DFT results

HSE06, on r²SCAN's cells gives Cs2 F6 Ga1 In1 (No. 225) a dE_g/dP (HSE06) of -67.2 meV per GPa and a HSE06 band gap volume deformation potential of 2.77 eV.
HSE06, on r²SCAN's cells gives Al1 Be2 Cu1 Se4 (No. 82) a dE_g/dP (HSE06) of -20.1 meV per GPa.
HSE06, on r²SCAN+rVV10's cells predicts that Cs1 Mg1 S1 Te2 Y1 (No. 63) has a dE_g/dP (HSE06) of -121.5 meV per GPa and a HSE06 band gap volume deformation potential of 2.82 eV.
HSE06, on r²SCAN's cells predicts that Cd1 I3 Tl1 (No. 9) has a dE_g/dP (HSE06) of -662.3 meV per GPa.
HSE06, on r²SCAN+rVV10's cells predicts that Cs2NiPt2Se4 (Fmmm) has a dE_g/dP (HSE06) of -56.2 meV per GPa.
HSE06, on r²SCAN's cells gives Cu2MgAl2Te5 (C2) a dE_g/dP (HSE06) of 95.3 meV per GPa.
HSE06, on r²SCAN's cells gives antiperovskite Rb3OBr a dE_g/dP (HSE06) of 58.3 meV per GPa and a HSE06 band gap volume deformation potential of -1.13 eV.
HSE06, on r²SCAN's cells predicts that I1 N1 Sr2 (No. 166) has a dE_g/dP (HSE06) of 91.9 meV per GPa.
HSE06, on r²SCAN's cells predicts that Ba1 Cs1 P1 (No. 129) has a dE_g/dP (HSE06) of 254.5 meV per GPa.
HSE06, on r²SCAN's cells gives As2 Au3 K1 Na2 (No. 166) a dE_g/dP (HSE06) of -139.8 meV per GPa.
HSE06, on r²SCAN+rVV10's cells gives vacancy-ordered double perovskite Cs2TeI6 a dE_g/dP (HSE06) of -192.3 meV per GPa.
HSE06, on r²SCAN's cells gives Cl7 Cs1 Na2 Pb2 (No. 139) a dE_g/dP (HSE06) of -147.4 meV per GPa and a HSE06 band gap volume deformation potential of 3.01 eV.
HSE06, on r²SCAN's cells gives Mg1 N1 Na1 (No. 57) a dE_g/dP (HSE06) of 81.8 meV per GPa.